With DFT (PBEsol), we obtain for Gd/Ta co-substituted ZrO₂ (monoclinic, P21/c) with cation fractions of 3.12% and 3.12%, respectively (zero external stress, random alloy modelled by one Zr₃₀GdTaO₆₄ SQS) a mean static relative permittivity at constant strain of 20.9, a lowest principal low-frequency permittivity at constant strain, electronic plus ionic of 17.0, a middle eigenvalue of the static dielectric tensor at fixed strain of 21.8 and a maximum principal value of the clamped static dielectric tensor (constant strain) of 23.9.
With r2SCAN+rVV10//rev-vdW-DF2, we obtain for Ta((CH3)3CN)(N(CH3)2)3(NH2) adsorbed on N-terminated ε-TaN(10-11) (remark: the same calculation in rev-vdW-DF2 missed its lab check) a formation energy referenced to solid Ta and gas-phase CH₄, NH₃ and H₂ of 3.33 eV.
Calculations on a 4-layer stack of H-MoTe2 in AbA BcB CbC AcA stacking (stacking listed bottom to top, anions in uppercase) with rev-vdW-DF2 (remark: not checked against measurements) yield a fixed lattice constant (a = a_monolayer) of 3.523 Å, an interlayer binding energy per interface of 23.21 meV/Å², an electrostatic potential jump from the vacuum below to the vacuum above of 0.0 mV and an out-of-plane 2D polarization (positive upward) of 0.000 pC/m.
Calculations on a single Ta atom adsorbed on Ru(0001) with r2SCAN+rVV10 yield a nearest-neighbour distance to Ru at the preferred adsorption site of 2.39 Å, an adsorption height at the most stable site, measured from the clean surface's topmost atom of 1.79 Å, a Bader charge in the ground-state adsorption site of 0.88 e, an adatom local spin magnetic moment, magnitude, by Hirshfeld analysis at the energetically most favorable site of 0.00 Bohr magnetons and a hcp-site energy referenced to the fcc site of -0.459 eV.